When CIrV2 [R3m, rhombohedral] is calculated with DFT (r2SCAN), the density is 11.16 g/cm³, the average distance from each atom to its closest neighbor is 2.160 Å, the length of lattice vector a is 2.835 Å, the lattice constant c is 19.62 Å and the Ir-site bond length averaged over the 12 nearest neighbours is 2.762 Å.